DFT results

With DFT-PBEsol, we obtain for Ca2Ga4SnGe (Cmmm) an electronic density of states near the Fermi level (within about 0.4 eV) of 0.425 states/eV per atom.
Calculations on PtGe2 (Pnnm) with HISS yield an electronic density of states near the Fermi level (within about 0.4 eV) of 0.262 states/eV per atom.
With DFT-PBEsol, we obtain for ordered Hf2In0.5Ga0.5 (C2/m) an electronic density of states near the Fermi level (within about 0.4 eV) of 0.531 states/eV per atom.
Calculations on TiIrRh (P2/m) (1 + 1 superlattice) with r²SCAN+SOC yield an electronic density of states near the Fermi level (within about 0.4 eV) of 0.643 states/eV per atom.
Calculations on Mn4Fe2AlGa (Pmmm) (2 + 2 superlattice) with DFT-PBEsol yield an electronic density of states near the Fermi level (within about 0.4 eV) of 0.900 states/eV per atom, a spin polarization near EF of 11.54 % and a maximum site-projected spin moment of 1.901 μ_B.
With DFT-PBEsol, we obtain for Ga3Al3Rh4Ir2 (Pmmm) (2/2 SL) an electronic density of states near the Fermi level (within about 0.4 eV) of 0.375 states/eV per atom.
With DFT-HSE06, we obtain for Hf3Zr3PtPd (R-3) (2 + 2 superlattice) an electronic density of states near the Fermi level (within about 0.4 eV) of 0.750 states/eV per atom.
With HSE12, we obtain for FeZr3Hf3Se2 (P31m) (2/2 SL) an electronic density of states near the Fermi level (within about 0.4 eV) of 0.351 states/eV per atom.
Calculations on CuRh2W (I4/mmm) with DFT-PBEsol yield an electronic density of states near the Fermi level (within about 0.4 eV) of 0.495 states/eV per atom.
Calculations on Cr3Ge (P63/mmc) with DFT-PBEsol yield an electronic density of states near the Fermi level (within about 0.4 eV) of 1.026 states/eV per atom.
With DFT-r2SCAN, we obtain for MnCrP2 (Pmn21) an electronic density of states near the Fermi level (within about 0.4 eV) of 0.352 states/eV per atom, a spin polarization near EF of -37.57 % and a maximum site-projected spin moment of 2.186 μ_B.
With r²SCAN+D3(BJ), we obtain for ordered Hf0.5Ti0.5Te2 (P2/m) an electronic density of states near the Fermi level (within about 0.4 eV) of 0.381 states/eV per atom.
With WC, we obtain for ZnCuNiY (R3m) an electronic density of states near the Fermi level (within about 0.4 eV) of 0.578 states/eV per atom.
Calculations on BiY2O2 (I4/mmm) with LAK yield an electronic density of states near the Fermi level (within about 0.4 eV) of 0.119 states/eV per atom.
Calculations on PdCuTe2Se2 (P2/m) (1 + 1 superlattice) with TASK yield an electronic density of states near the Fermi level (within about 0.4 eV) of 0.493 states/eV per atom.
With DFT-r2SCAN, we obtain for NiCoPt4 (P4/nmm) (2/2 SL) an electronic density of states near the Fermi level (within about 0.4 eV) of 0.836 states/eV per atom, a spin polarization near EF of -48.50 %, a maximum site-projected spin moment of 2.241 μ_B and a mL (most magnetic element) of 0.064 μ_B.
With PBEsol+SOC, we obtain for NbZrC (P3m1) (3/3 SL) an electronic density of states near the Fermi level (within about 0.4 eV) of 0.783 states/eV per atom.
Calculations on RhNiCs2S4 (P2/m) (1/1 SL) with HISS yield an electronic density of states near the Fermi level (within about 0.4 eV) of 0.056 states/eV per atom, a spin polarization near EF of 92.59 % and a maximum site-projected spin moment of 1.530 μ_B.
Calculations on A15 Mo3Si (Pm-3n) with DFT-PBEsol yield an electronic density of states near the Fermi level (within about 0.4 eV) of 0.484 states/eV per atom.
With DFT-HSE06, we obtain for IrCeSi (I41md) an electronic density of states near the Fermi level (within about 0.4 eV) of 0.699 states/eV per atom.
Calculations on ZrSeTe (P-3m1) with DFT (LDA) yield an electronic density of states near the Fermi level (within about 0.4 eV) of 0.282 states/eV per atom.
Calculations on Mg4ZnSiAl4 (Pmmm) (1/1 SL) with DFT-HSE06 (remark: doubtful) yield an electronic density of states near the Fermi level (within about 0.4 eV) of 0.314 states/eV per atom.
With vdW-DF-cx, we obtain for Nb2Hf2C2SeS (P3m1) (2/2 SL) an electronic density of states near the Fermi level (within about 0.4 eV) of 0.349 states/eV per atom.
Calculations on NbScCN (P-6m2) (2/2 SL) with DFT (LDA) yield an electronic density of states near the Fermi level (within about 0.4 eV) of 0.362 states/eV per atom.
Calculations on CuFeNiCo (Pmm2) (1/1 SL) with DFT-PBEsol yield an electronic density of states near the Fermi level (within about 0.4 eV) of 0.890 states/eV per atom, a spin polarization near EF of -48.65 % and a maximum site-projected spin moment of 2.514 μ_B.
Calculations on TiCoRhSi (Cmmm) (2 + 2 superlattice) with DFT-r2SCAN yield an electronic density of states near the Fermi level (within about 0.4 eV) of 0.600 states/eV per atom.
Calculations on CaIrPtSiGe (Pmm2) (1 + 1 superlattice) with optB86b-vdW yield an electronic density of states near the Fermi level (within about 0.4 eV) of 0.366 states/eV per atom.
Calculations on GaCr2 (I4/mmm) with rSCAN yield an electronic density of states near the Fermi level (within about 0.4 eV) of 0.737 states/eV per atom.
With DFT-r2SCAN, we obtain for In2Ni2Co2CdMg (P-4m2) (1/1 SL) an electronic density of states near the Fermi level (within about 0.4 eV) of 0.495 states/eV per atom, a spin polarization near EF of -21.61 % and a maximum site-projected spin moment of 1.551 μ_B.
Calculations on SnPt4Sr2GeSi2 (P-4m2) (1/1 SL) with LAK (remark: doubtful: the cells may differ in a second way, such as a distortion that only some of them made, so their differences needn't come from the stated change) yield an electronic density of states near the Fermi level (within about 0.4 eV) of 0.410 states/eV per atom.
Calculations on Ni2IrCoHf2Si6 (R3m) (1/1 SL) with OFR2 yield an electronic density of states near the Fermi level (within about 0.4 eV) of 0.332 states/eV per atom.
With optB86b-vdW, we obtain for GaNi2Ba (R-3m) an electronic density of states near the Fermi level (within about 0.4 eV) of 0.697 states/eV per atom.